Computed values

tetragonal TaYO4 (I41/amd, no. 141) by r2SCAN+rVV10 (remark: doubtful) → hole conductivity effective mass (directional harmonic mean) 5.028 m0
monoclinic AlCuSSe (Cc, no. 9) by DFT-PBEsol → hole conductivity effective mass (directional harmonic mean) 0.450 m0, G_VRH 32.78 GPa, aggregate Young's modulus Y (VRH) 86.74 GPa, polycrystalline Poisson's ratio ν (Hill average) 0.323, polycrystalline longitudinal sound velocity 5.418 km/s
Cs2PdS2 (Cmc21) by r2SCAN+D3(BJ) → hole conductivity effective mass (directional harmonic mean) 1.381 m0
monoclinic ZnInLaTe3 (P21/m, no. 11) by DFT-r2SCAN → hole conductivity effective mass (directional harmonic mean) 0.470 m0, G_VRH 13.00 GPa, aggregate Young's modulus Y (VRH) 31.92 GPa, polycrystalline Poisson's ratio ν (Hill average) 0.228, polycrystalline longitudinal sound velocity 2.611 km/s, transverse elastic wave velocity in the polycrystal 1.550 km/s
hexagonal WTe2 (P-6m2, no. 187) by TASK (remark: doubtful) → hole conductivity effective mass (directional harmonic mean) 0.575 m0
triclinic Sn4Al2O11 (P-1, no. 2) by rev-vdW-DF2 (remark: doubtful) → hole conductivity effective mass (directional harmonic mean) 3.636 m0
trigonal PdCs2TeO6 (P-3m1, no. 164) by vdW-DF2 (remark: doubtful) → hole conductivity effective mass (directional harmonic mean) 5.866 m0
tetragonal Al2InP2As (I-4m2, no. 119) by DFT-PBEsol → hole conductivity effective mass (directional harmonic mean) 0.246 m0, G_VRH 38.69 GPa, aggregate Young's modulus Y (VRH) 99.07 GPa, C11 135.3 GPa, C12 33.22 GPa
Rb2In2As2O (C2/m) by DFT (LDA) (remark: doubtful) → hole conductivity effective mass (directional harmonic mean) 0.316 m0
orthorhombic MgBaGe (Pnma, no. 62) by mBEEF → hole conductivity effective mass (directional harmonic mean) 0.308 m0
tetragonal Al2CuAsSe2 (I-4m2, no. 119) by PBEsol+D3(BJ) → hole conductivity effective mass (directional harmonic mean) 0.348 m0
triclinic ZnMg3Cd4O8 (P1, no. 1) by mBJ (remark: doubtful) → hole conductivity effective mass (directional harmonic mean) 1.366 m0
rhombohedral Sr2TeBr2 (R-3m, no. 166) by optB88-vdW → hole conductivity effective mass (directional harmonic mean) 0.698 m0
monoclinic BiScS3 (P21/m, no. 11) by DFT-r2SCAN → hole conductivity effective mass (directional harmonic mean) 0.675 m0
triclinic K3CsH4S2Se2 (P1, no. 1) by MS-B86bl → hole conductivity effective mass (directional harmonic mean) 1.431 m0, mixing enthalpy with respect to P-1 Cs2H2SSe and P-1 K2H2SSe 11.35 meV/atom
tetragonal SrBaCs2Te2F2 (P4mm, no. 99) by DFT-PBEsol (remark: doubtful) → hole conductivity effective mass (directional harmonic mean) 1.062 m0
orthorhombic Sr3SSe2 (Immm, no. 71) by DFT-PBEsol → hole conductivity effective mass (directional harmonic mean) 0.430 m0, G_VRH 30.84 GPa, aggregate Young's modulus Y (VRH) 76.13 GPa, polycrystalline Poisson's ratio ν (Hill average) 0.234, polycrystalline longitudinal sound velocity 4.518 km/s
Bi2Sb2STe5 (P2/m), sheet, 2 layers by r2SCAN+D3(BJ) → hole conductivity effective mass (directional harmonic mean) 0.522 m0
trigonal ScRbGeBr6 (P312, no. 149) by DFT-PBEsol (remark: doubtful) → hole conductivity effective mass (directional harmonic mean) 5.469 m0
AcHO2 (P21/m) by DFT-PBEsol (remark: doubtful) → hole conductivity effective mass (directional harmonic mean) 3.911 m0
MgAs2 (Pna21) by TASK → hole conductivity effective mass (directional harmonic mean) 1.045 m0
monoclinic ReMoTaS6 (Cm, no. 8) by r2SCAN+D3(BJ) → hole conductivity effective mass (directional harmonic mean) 0.846 m0
tetragonal CdTl2SiTe4 (I-42m, no. 121) by DFT-PBEsol → hole conductivity effective mass (directional harmonic mean) 0.381 m0
monoclinic Pb4Sr2TeSe5 (C2, no. 5) by mBEEF → hole conductivity effective mass (directional harmonic mean) 0.241 m0